{"formula": "LiGeSe2", "sg": "#2", "case": "Ge vacancy, Wyckoff position 2i (0.07, 0.62, 0.95), at the chemical potential limit that most favours the defect", "xc": "r2SCAN with HSE06 band edges", "remark": "further charges may be stable", "midgap formation energy [eV]": 1.29}
{"formula": "cubic yttrium(III) oxide", "sg": "#206", "case": "C dopant on an O site", "xc": "DD-RSH-CAM", "remark": "further charges may be stable", "(4+/2+) level relative to the valence band maximum [eV]": 3.70, "(4+/2+) level's depth below the conduction band minimum [eV]": 3.35, "(2+/0) level relative to the valence band maximum [eV]": 4.17, "(2+/0) level's depth below the conduction band minimum [eV]": 2.89, "(0/-) level relative to the valence band maximum [eV]": 4.63, "(0/-) level's depth below the conduction band minimum [eV]": 2.43}
{"formula": "thortveitite-type scandium disilicate", "case": "Mg dopant on a Sc site", "xc": "HSE06 hybrid DFT", "remark": "further charges may be stable", "(0/-) level relative to the valence band maximum [eV]": 0.88, "(0/-) level's depth below the conduction band minimum [eV]": 5.51}
{"formula": "CaAl2Si2-type BaCd2As2", "sg": "P-3m1", "case": "(10-12) surface, ending in As over Cd, from the bulk band edges", "xc": "r2SCAN+rVV10", "ionization energy [eV]": 4.26}